crystal	system	theory	remark	isotropic part of the ²⁹Si hyperfine tensor [MHz]	axial component b of the ²⁹Si hyperfine tensor (A∥ = a + 2b) [MHz]
diamond cubic Si	(Ge_Si–Si_i) defect complex, charge +1, spin 1/2, about Cs symmetry, nucleus: Si with 4 Si at 2.35 to 2.37 Å, 4.47 Å from the atom with the most spin	PBEsol on HSE06 geometries	this charge is never the stable one; the isotropic part lacks core polarization	-59.1	-1.61